With r2SCAN+rVV10, we obtain for C14H32Gd2O28 in #2 a first-order pressure coefficient of the electronic gap of 12.2 meV/GPa, a theoretical hydrostatic deformation potential of the gap (dE_g/dlnV) of -0.40 eV, a theoretical volume deformation potential of the minimum direct band gap of -0.88 eV, a logarithmic derivative of the magnetic moment with respect to volume of 0.00 and an incompressibility K of 32.6 GPa.
Calculations on C6H3CsN2O6 in P-1 with r2SCAN+rVV10 yield a first-order pressure coefficient of the electronic gap of -111 meV/GPa, a theoretical hydrostatic deformation potential of the gap (dE_g/dlnV) of 1.95 eV, a theoretical volume deformation potential of the minimum direct band gap of 1.68 eV and an incompressibility K of 17.6 GPa.
Calculations on K4Bi2O5 in #2 with r2SCAN meta-GGA yield a first-order pressure coefficient of the electronic gap of -7.8 meV/GPa, a theoretical hydrostatic deformation potential of the gap (dE_g/dlnV) of 0.24 eV, a theoretical volume deformation potential of the minimum direct band gap of 0.59 eV and an incompressibility K of 30.0 GPa.
Experiment gives ZnO (wurtzite, P63mc) a pressure slope of the gap of 23.6 meV/GPa (powder, A-exciton ground state, micron-size particles, optical absorption) and a bulk modulus of 143.58 GPa (single crystal, 293 K, adiabatic, Hill average, ultrasonic pulse). With r2SCAN meta-GGA, we obtain for ZnO in #160 a first-order pressure coefficient of the electronic gap of 9.6 meV/GPa, a theoretical hydrostatic deformation potential of the gap (dE_g/dlnV) of -1.44 eV, a theoretical volume deformation potential of the minimum direct band gap of -1.44 eV and an incompressibility K of 150 GPa.